Crystal & Space group & Method & Result \\
\hline
Hf$_{6}$CuP$_{2}$ & P-62m, No. 189 & DFT (r2SCAN) & N(E$_{F}$) including spin-orbit coupling 0.66 per eV per atom; E$_{coh}$ with spin-orbit coupling 5.93 eV atom⁻¹ \\
Pd2IrSe6 & C2/m & r2SCAN+rVV10 & N(E$_{F}$) including spin-orbit coupling 0.24 per eV per atom \\
ScNiAuIn & F-43m, No. 216 & DFT (r2SCAN) & N(E$_{F}$) including spin-orbit coupling 0.55 per eV per atom \\
ZrMnIr$_{2}$ & P4/mmm, No. 123 & DFT (r2SCAN) & N(E$_{F}$) including spin-orbit coupling 0.29 per eV per atom; E$_{coh}$ with spin-orbit coupling 6.16 eV atom⁻¹ \\
Mg$_{7}$Au$_{2}$Sn & I4/mmm, No. 139 & DFT (r2SCAN) & N(E$_{F}$) including spin-orbit coupling 0.30 per eV per atom \\
ordered Hf$_{0.75}$Ti$_{0.25}$As & P3m1, No. 156 & DFT (r2SCAN) & N(E$_{F}$) including spin-orbit coupling 0.33 per eV per atom \\
Cs4Sc3PaSe8 & R-3m & r2SCAN+rVV10 & N(E$_{F}$) including spin-orbit coupling 0.43 per eV per atom \\
MnRhPt6 & Fm-3m & DFT (r2SCAN) & N(E$_{F}$) including spin-orbit coupling 1.16 per eV per atom; E$_{coh}$ with spin-orbit coupling 5.19 eV atom⁻¹ \\
Pd8AuSi2 & Immm & DFT (r2SCAN) & N(E$_{F}$) including spin-orbit coupling 0.37 per eV per atom \\
Y$_{2}$Pt$_{3}$Si & R-3m, No. 166 & DFT (r2SCAN) & N(E$_{F}$) including spin-orbit coupling 0.35 per eV per atom; E$_{coh}$ with spin-orbit coupling 5.89 eV atom⁻¹ \\
FeAu$_{5}$ & C2/m, No. 12 & DFT (r2SCAN) & N(E$_{F}$) including spin-orbit coupling 0.43 per eV per atom \\
Ca$_{2}$Mg$_{3}$Au$_{2}$Ga & Cm, No. 8 & DFT (r2SCAN) & N(E$_{F}$) including spin-orbit coupling 0.46 per eV per atom \\